Q: What does r2SCAN+rVV10 give for the (001) surface of V3Tc3MnRu (P4mm)?
A: The γ_surf is 2.6 J m⁻².

Q: What does r2SCAN meta-GGA give for the (0001) surface of Mn3Ir (P63/mmc)?
A: The γ_surf is 1.8 J m⁻².

Q: What does r2SCAN meta-GGA give for a (100)-oriented surface of orthorhombic LiTa₃Ir₃AlSn₂ (Imm2)?
A: The γ_surf is 2.3 J m⁻².

Task: estimate the r2SCAN meta-GGA result for the (010) surface of Cr5Si3 (F222).
Answer: γ_surf 1.9 J m⁻²

Q: What does r2SCAN+rVV10 give for a (2-11)-oriented surface of triclinic Na₃MgTaO₅ (sodium magnesium tantalum oxide) (P-1)?
A: The γ_surf is 0.9 J m⁻².

Q: What does r2SCAN meta-GGA give for the (110) surface of CaSiO3 (C2/c)?
A: The γ_surf is 0.8 J m⁻².

Task: estimate the r2SCAN+rVV10 result for a (110)-oriented surface of tetragonal Au-Be-Cd compound Au₄BeCd₃ (I4/mmm) (remark: perhaps lowered by a distortion).
Answer: γ_surf 0.9 J m⁻²

Task: estimate the r2SCAN+rVV10 result for a (114)-oriented surface of tetragonal HgBeTe₂ (mercury beryllium telluride) (I-42d).
Answer: γ_surf 0.5 J m⁻²

Task: estimate the r2SCAN+rVV10 result for a (01-1)-oriented surface of triclinic KC₁₂(PF₆) (P-1) (remark: perhaps lowered by a distortion).
Answer: γ_surf 2.0 J m⁻²

Q: What does r2SCAN meta-GGA give for a (11-21)-oriented surface of hexagonal MnRuSi (manganese ruthenium silicide) (P-62m)?
A: The γ_surf is 2.0 J m⁻².

Task: estimate the r2SCAN+rVV10 result for a (001)-oriented surface of tetragonal ordered GaSb₀.₅As₀.₅ (I-42d).
Answer: γ_surf 1.0 J m⁻²

Q: What does r2SCAN meta-GGA give for a (113)-oriented surface of tetragonal Mg-Ni-Pd compound MgNi₂Pd₅ (P4/mmm)?
A: The γ_surf is 1.6 J m⁻².

Q: What does r2SCAN meta-GGA give for the (10-1) surface of RuGe2 (C2/m)?
A: The γ_surf is 1.1 J m⁻².

Q: What does r2SCAN meta-GGA give for the (102) surface of BeCN2 (Pc) (remark: may be polar)?
A: The γ_surf is 1.2 J m⁻².

Task: estimate the r2SCAN meta-GGA result for a (0001)-oriented surface of rhombohedral CaScO₂ (calcium scandium oxide) (R-3m).
Answer: γ_surf 0.9 J m⁻²

Q: What does r2SCAN meta-GGA give for a (101)-oriented surface of triclinic MgAl₂B₂₈ (magnesium aluminum boride) (P1) (remark: may be polar)?
A: The γ_surf is 2.6 J m⁻².